* the gas-phase reaction ZrCl3(NMe2) → ZrCl3 + NMe2: ωB97M(2)//PBE0-D3(BJ) (remark: not checked against measurements) bond strength as the dissociation enthalpy at T = 298 K 382.0 kJ mol⁻¹
* reactant complex (RC) of the silylation RhCl(PF3)2(g) + Si2H6(g) → Rh(SiH3)(PF3)2(g) + SiH3Cl(g), singlet spin state: ωB97X-D3(BJ) Si-Cl bond distance (bond that forms during the reaction) 4.40 Å, Si-Cl Mayer bond order (bond formed by the reaction) 0.05
* phosphosilicate glass with one P to eight Si (modelled as Si32P4O74), reaction P-O + H2 → P-H + H-O of one molecule with one P-O bond, at the bond with the lowest transition state found: PBE0-D3(BJ) on r²SCAN+rVV10 geometries (remark: barely checked against measurements; the glass is a bond-switching model; probably about 0.2 eV too low, to judge by coupled cluster on molecules; a higher saddle may lie on the way; the H passes by way of another atom) Ea (from the molecule's lowest state next to the bond) 2.06 eV
* asymmetric 35.4° grain boundary (1 -4 1)/(-11 -4 5) (Σ27) in CsCl-type RhAl: DFT (PBEsol) (remark: not checked against measurements) grain-boundary energy γGB 1.71 J/m^2
* gas-phase negative ion formation via e⁻ + RuF(CO)4 → Ru(CO)4⁻ + F: ωB97M-V//ωB97X-D3(BJ) (remark: not checked against measurements; far from the other functionals) thermodynamic threshold (T = 0 K) 1.89 eV
* near-interfacial C atom occupying one Si site in a stack of SiO2 on the polar planes of 4H-SiC, distance from interface 1 0.8 Å, within 4H-SiC, (0001) Si-face in contact with SiO2: TASK (remark: one site in one model; includes a wider rearrangement of the stack; the same calculation in HSE06 missed its lab check) +2/0 trap level above the valence band edge of 4H-SiC 0.16 eV
* amorphous SiO2 with a surface OH concentration of 4.1 × 10¹⁴ cm⁻², etch step (*O)2Si(OH)2 + HF(g) → (*O)SiF(OH)2 + *OH (HF breaking the Si-O back bond; once the site has reacted with 1 H2O), at the silicon atom originally bound to oxygen at 1.61, 1.63, 1.63 and 1.63 Å, with the 1.63 Å bond being cleaved, 1.45 nm² slab model: r²SCAN+rVV10 (remark: one patch of a glass that a learned potential made; one site of one small amorphous model; the surface is metastable, as it has a lower form) interatomic distance between the newly bonded Si and F atoms in the product 1.59 Å, interatomic distance between the newly bonded O and H atoms in the product 0.96 Å
* O-vacancy defect near the interface of an amorphous Al2O3 film on amorphous InGaZn4O7, 6.4 Å from interface 1 in a-InGaZn4O7, coordinated by 1 Ga, 1 In and 2 Zn, EF at the a-InGaZn4O7 VBM, chemical potential referenced to O2 molecules: DFT (r2SCAN) (remark: one site in one model; not checked against measurements) formation energy of the defect with charge q = +1 2.41 eV, formation energy of the defect with charge q = 0 3.38 eV
* an O vacancy with added F near the interface of amorphous HfO2 on monolayer WSe2, 2.0 Å into the amorphous HfO2 from interface 1: HSE06+D3(BJ) (remark: one site in one model) net spin magnetic moment in charge state +1 0.00 μ_B, d(F–Hf), shortest bond of the F atom, q = +1 1.941 Å, IAO atomic charge of F for the defect in charge state +1 -0.53 e
* FeOBr + Br⁻ channel of DEA to gaseous FeOBr2: B2GP-PLYP-D3(BJ)//ωB97X-D3(BJ) (remark: not checked against measurements; the double hybrid and the other functionals disagree; spin-contaminated) thermodynamic threshold (T = 0 K) -2.47 eV
* the gas-phase dissociation GaH2(OH)⁺ → GaH(OH)⁺ + H: ωB97M-V//ωB97X-D3(BJ) (remark: not checked against measurements) dissociation energy at 0 K 0.14 eV
* aqueous conversion of [Sn(C6H4O2)(H2O)2] (distorted seesaw, singlet, ligand bound by 2 phenolic O) to [Sn(C6H4O2)] (bent, singlet, ligand bound by 2 phenolic O), balanced by liquid water; ligand, in any protonation state: catecholate: r²SCAN-D4/SMD//B3LYP-D4 with no outer waters (remark: not checked against measurements) Gibbs energy change under standard-state conditions at 25 °C 13.2 kJ mol⁻¹